Computed values

Formula & Space group & Method & Formation energy [eV per atom] \\
\hline
CaAcPH2 & Cmcm & r2SCAN & -1.08 \\
GaLa4Sb & C2/c & r2SCAN & -0.71 \\
CuY3 & Immm & r2SCAN & -0.04 \\
ReLiKBr6 & P-31c & r2SCAN+rVV10 & -1.05 \\